DFT results

crystal; symmetry; theory; density of states within about 0.2 eV of the Fermi level [states/eV per atom]; Drude plasma energy (mean over directions) [eV]; Drude plasma energy (in the basal plane) [eV]; resistivity times mean free path, ρλ (mean over directions) [10⁻¹⁶ Ω m²]; resistivity times mean free path, ρλ (in the basal plane) [10⁻¹⁶ Ω m²]; energy relative to the P-62m structure [meV/atom]
TiNbGe; P4/nmm; SOGGA; 0.617; 4.160; 4.660; 12.47; 9.973; 58.75